First-principles data

amorphous SiO2 surface bearing 4.1 OH groups per nm², reaction Mo(CO)6 → Mo(CO)5* + CO at a full inhibitor layer of 2,2,6,6-tetramethyl-3,5-heptanedione (enol) (bound by Hthd + OH* → C11H19O2* + H2O; 1.4 per nm²), less one molecule per cell,, 1.45 nm² periodic slab, gas held at 10 Pa by transition-state theory on rev-vdW-DF2//r2SCAN+rVV10 (remark: not checked against measurements; from a constrained structure, not a true saddle; one patch of a glass that a learned potential made; the slab has a lower form; with estimated vibrations) => Arrhenius activation energy of the reaction from the adsorbed state at 250 °C 1.40 eV, log10 of the surface reaction rate constant relative to the adsorbed state, k in s⁻¹, T = 250 °C -1.4, log10 of the rate constant of the reverse reaction in s⁻¹ at 250 °C 5.9, log10 of the reaction probability at 250 °C -12.2
NH2/NH-terminated amorphous Si3N4 (4.3 NH2/nm², 4.3 NH/nm²), reaction N-H* + Hf(NMe2)4 → N-Hf(NMe2)3* + HNMe2 (Hf(NMe2)4 = tetrakis(dimethylamido)hafnium) at a full inhibitor layer of CF3COOH (bound by CF3COOH + NH2* → C2O2F3* + NH3; 3.4 per nm²), 1.16 nm² periodic slab, gas held at 10 Pa by transition-state theory on r2SCAN+rVV10 (remark: not checked against measurements; its edge-sharing tetrahedra may be unusually reactive; one patch of a glass that a learned potential made; the slab has a lower form; with estimated vibrations) => Arrhenius activation energy of the reaction from the adsorbed state at 250 °C 1.39 eV, log10(A / s⁻¹) for the reaction from the adsorbed state at 250 °C 9.2, log10 of the surface reaction rate constant relative to the adsorbed state, k in s⁻¹, T = 250 °C -4.1, log10 of the rate constant of the reverse reaction in s⁻¹ at 250 °C 11.7, log10 of the reaction probability at 250 °C -15.9
clean tungsten (110) surface, reaction HfCl4 → HfCl3* + Cl* at a full inhibitor layer of 3-hexyne (bound by hexyne → C6H9* + ½ H2; 3.4 per nm²), less one molecule per cell,, 1.48 nm² periodic slab, gas held at 10 Pa by transition-state theory on rev-vdW-DF2//r2SCAN+rVV10 (remark: not checked against measurements; from a constrained structure, not a true saddle; the top may be a constrained point on the way into the layer; with estimated vibrations) => Arrhenius activation energy of the reaction from the adsorbed state at 250 °C 0.25 eV, log10 of the surface reaction rate constant relative to the adsorbed state, k in s⁻¹, T = 250 °C 9.7, log10 of the rate constant of the reverse reaction in s⁻¹ at 250 °C -0.7, log10 of the reaction probability at 250 °C -2.9
amorphous Al2O3 surface bearing 7.2 OH groups per nm², reaction O-H* + AlMe2(OiPr) → O-AlMe2* + iPrOH (AlMe2(OiPr) = isopropoxodimethylaluminium) at a full inhibitor layer of acetylacetone (enol) (bound by Hacac + OH* → C5H7O2* + H2O; 3.6 per nm²), less one molecule per cell,, 1.11 nm² periodic slab, gas held at 10 Pa by transition-state theory on rev-vdW-DF2//r2SCAN+rVV10 (remark: not checked against measurements; from a constrained structure, not a true saddle; one patch of a glass that a learned potential made; the slab has a lower form; with estimated vibrations) => Arrhenius activation energy of the reaction from the adsorbed state at 250 °C 0.44 eV, log10 of the surface reaction rate constant relative to the adsorbed state, k in s⁻¹, T = 250 °C 9.7, log10 of the reaction probability at 250 °C -1.9
clean ruthenium (0001) surface, reaction C4H9S* + H2O → BuSH + OH* at a full inhibitor layer of butanethiol (bound by BuSH → C4H9S* + ½ H2; 5.7 per nm²), 1.57 nm² periodic slab, gas held at 10 Pa by transition-state theory on optB88-vdW//r2SCAN+rVV10 (remark: r2SCAN+rVV10 missed its lab check on layers' densities and losses; a higher saddle may lie on the way) => Arrhenius activation energy of the reaction from the adsorbed state at 250 °C 0.85 eV, log10 of the surface reaction rate constant relative to the adsorbed state, k in s⁻¹, T = 250 °C 3.4, log10 of the rate constant of the reverse reaction in s⁻¹ at 250 °C 12.7, log10 of the reaction probability at 250 °C -18.0